First-principles data

monoclinic Y₆Au₂TeSe₃ in C2/m, #12 | r²SCAN+rVV10 | average net Bader charge per Y atom: 1.74 e | average net Bader charge per Au atom: -2.13 e | average net Bader charge per Te atom: -1.49 e | average net Bader charge per Se atom: -1.57 e
orthorhombic AcNiZn₂ in Cmcm, #63 | r²SCAN | average net Bader charge per Ac atom: 1.43 e | average net Bader charge per Ni atom: -0.74 e | average net Bader charge per Zn atom: -0.35 e
tetragonal WRh₅Zn₄ in P4/mmm, #123 | r²SCAN | average net Bader charge per W atom: 0.86 e | average net Bader charge per Rh atom: -0.53 e | average net Bader charge per Zn atom: 0.45 e
tetragonal Be₂SnGeAs₄ in I-4, #82 | r²SCAN | average net Bader charge per Be atom: 1.57 e | average net Bader charge per Sn atom: 0.80 e | average net Bader charge per Ge atom: 0.51 e | average net Bader charge per As atom: -1.11 e